Computed values

With DFT (PBEsol), we obtain for trigonal Sn2Si3Ge4C [No. 156] (pressurized to 8 GPa) (remark: doubtful: the k-mesh, or the interpolation on it, may be too coarse) a density of states at the Fermi level of 0.258 states/eV per atom.
Calculations on LaYPt4Pb4 [P4mm] with DFT-LDA (remark: doubtful) yield a density of states at the Fermi level of 0.567 states/eV per atom.
Calculations on InAlSn4O2 [P-6m2] with DFT (r2SCAN) yield a density of states at the Fermi level of 0.343 states/eV per atom.
Calculations on tetragonal NaEuCd2 [No. 123] (with the lattice vectors of NaEuTl2) with DFT (PBEsol) yield a density of states at the Fermi level of 0.860 states/eV per atom and a largest local magnetic moment (spin contribution) of 6.819 μ_B.
With DFT (PBE), we obtain for hexagonal TiWAl [No. 187] (pressurized to 5 GPa) a density of states at the Fermi level of 0.442 states/eV per atom and a Fermi-surface average of vF of 5.089 10⁵ m/s.
With DFT-LDA, we obtain for hexagonal gallium monoarsenide [No. 194] a density of states at the Fermi level of 0.389 states/eV per atom, a Fermi-surface average of vF of 8.764 10⁵ m/s and an energy relative to zinc blende of 305.5 meV/atom.
Calculations on a sheet of ZnSiS3 (on the lattice of CdSiS3) with DFT (PBE) yield a density of states at the Fermi level of 0.228 states/eV per atom.
Calculations on Ir2TlPb2 [P-3m1] with DFT (PBEsol) yield a density of states at the Fermi level of 0.336 states/eV per atom.
Calculations on orthorhombic CuZnAlAs2 [No. 47] with DFT-LDA (remark: doubtful) yield a density of states at the Fermi level of 0.460 states/eV per atom.
With DFT (PBEsol), we obtain for tetragonal HfCoPtSi2 [No. 119] a density of states at the Fermi level of 0.536 states/eV per atom.
Calculations on hexagonal manganous sulfide [No. 194] ([1-100], [0001] shear strain component = +2.25%) with DFT (PBE) yield a density of states at the Fermi level of 0.022 states/eV per atom, a largest local magnetic moment (spin contribution) of 3.882 μ_B, an E_strained − E_unstrained of 0.822 meV/atom and a shear stress component of 0.727 GPa. When unstrained MnS (α, Fm-3m) is measured, the ordered moment is 5 μB (for Mn, low temperature, neutron diffraction).
With DFT (PBE), we obtain for hexagonal Ni6PSn2 [No. 189] a density of states at the Fermi level of 0.265 states/eV per atom, a VRH shear modulus G of 43.49 GPa, a Young's modulus E in the Hill approximation of 118.5 GPa, an elastic stiffness constant C11 of 213.7 GPa, an elastic stiffness constant C12 of 121.4 GPa and an elastic stiffness constant C13 of 117.2 GPa.
Calculations on TiSnSe4 [P2/m] with DFT-LDA yield a density of states at the Fermi level of 0.334 states/eV per atom.
With DFT (PBE), we obtain for orthorhombic TiZrGe2 [No. 38] (with the lattice vectors of TiTaGe2) a density of states at the Fermi level of 0.874 states/eV per atom and a Fermi-surface average of vF of 3.597 10⁵ m/s.
With DFT-LDA, we obtain for orthorhombic niobium digermanide [No. 70] (with the lattice vectors of NbSi2) a density of states at the Fermi level of 0.405 states/eV per atom.
Calculations on Ni2GeSi [P21/m] (at 4 GPa) with DFT (r2SCAN) yield a density of states at the Fermi level of 0.242 states/eV per atom.